| compound | symmetry | method | mean interband ε2 from 800 to 2500 nm |
|---|---|---|---|
| Sc4OsCu2Ga | R-3m | r²SCAN | 32 |
| Ni2AuSn | Pmmn | r²SCAN | 12 |
| LaAgGa2 | Cmcm | r²SCAN | 36 |
| Sc5TiAs6 | C2/m | r²SCAN | 11 |
| La2RuIrB2N2 | P-4m2 | r²SCAN | 19 |
| Sc3Sn4 | Cmcm | r²SCAN | 37 |
| Zr6RuTe2 | P-62m | r²SCAN | 38 |
| ScPd8Bi2 | Immm | r²SCAN | 39 |